Calculations on ThPaAl4 in F-43m with r2SCAN yield a magnetic moment of 0.00 μB/atom.
Calculations on InCu4Pd5 in Cmmm, orthorhombic with r2SCAN yield a magnetic moment of 0.00 μB/atom.
Calculations on PdTl in Pm-3m with r2SCAN yield a magnetic moment of 0.00 μB/atom.
With r2SCAN, we obtain for spinel Al2MgS4 a magnetic moment of 0.00 μB/atom.
With PBEsol, we obtain for CdCa2Sr in Cmcm, orthorhombic a magnetic moment of 0.00 μB/atom.
With r²SCAN+rVV10, we obtain for KF2 in I4/mmm a magnetic moment of 0.00 μB/atom.
Calculations on ZnAgCa in Pnma, orthorhombic with r2SCAN yield a magnetic moment of 0.00 μB/atom.
Calculations on BiLi in P4/mmm, tetragonal with r²SCAN+rVV10 yield a magnetic moment of 0.00 μB/atom.
With r2SCAN, we obtain for PdK2H5 in I4/mmm, tetragonal a magnetic moment of 0.00 μB/atom.
Calculations on AlCuLi in P6_3/mmc, hexagonal with PBEsol yield a magnetic moment of 0.00 μB/atom.
Calculations on tetragonal SrZrO3 in I4/mcm with r2SCAN yield a magnetic moment of 0.00 μB/atom.
Calculations on ordered Ga0.5Al0.5Sb in P-4m2, tetragonal with r2SCAN yield a magnetic moment of 0.00 μB/atom.
With r2SCAN, we obtain for SrBi7 in Pm-3m a magnetic moment of 0.00 μB/atom.
Calculations on BaNH in Pnma, orthorhombic with r²SCAN+rVV10 yield a magnetic moment of 0.00 μB/atom.
With PBEsol, we obtain for BaCoIrGe2 in I-4m2 a magnetic moment of 0.00 μB/atom.
With r2SCAN, we obtain for Ir4Rh5Ti in C2/m, monoclinic a magnetic moment of 0.00 μB/atom.
With r²SCAN+rVV10, we obtain for Sn2ZrS6 in C2/m, monoclinic a magnetic moment of 0.00 μB/atom.
Calculations on CuAuSn in Pnma with r2SCAN yield a magnetic moment of 0.00 μB/atom.
Calculations on Hf4CuSi4 in C2/m with r2SCAN yield a magnetic moment of 0.00 μB/atom.
Calculations on SnSr2Se4 in I-42d, tetragonal with r²SCAN+rVV10 yield a magnetic moment of 0.00 μB/atom.
With r²SCAN+rVV10, we obtain for ScAgSe2 in Fd-3m, cubic a magnetic moment of 0.00 μB/atom.
With PBEsol, we obtain for Li4BH4Cl3 in Cc, monoclinic a magnetic moment of 0.00 μB/atom.
With r²SCAN+rVV10, we obtain for Cu2Te3 in P-3m1, trigonal a magnetic moment of 0.00 μB/atom.
Calculations on TaOF3 in Cmcm, orthorhombic with HSE06 yield a magnetic moment of 0.00 μB/atom.
Calculations on AcSb2O4I in C2/m with r²SCAN+rVV10 yield a magnetic moment of 0.00 μB/atom.
Calculations on high-temperature hexagonal Al2BaO4 with HSE06 yield a magnetic moment of 0.00 μB/atom.
With r²SCAN+rVV10, we obtain for NaSi5BO12 in P2_1, monoclinic a magnetic moment of 0.00 μB/atom.
With r2SCAN, we obtain for TcMgB4 in Cmmm, orthorhombic a magnetic moment of 0.00 μB/atom.
With r2SCAN, we obtain for B2 NiSi in Pm-3m, cubic a magnetic moment of 0.00 μB/atom.
Calculations on Sc2Ge2O7 in C2/c, monoclinic with r2SCAN yield a magnetic moment of 0.00 μB/atom.
With r²SCAN+rVV10, we obtain for Li2SiP2 in I-42d a magnetic moment of 0.00 μB/atom.
Calculations on CuS in R-3m, rhombohedral with PBEsol yield a magnetic moment of 0.00 μB/atom.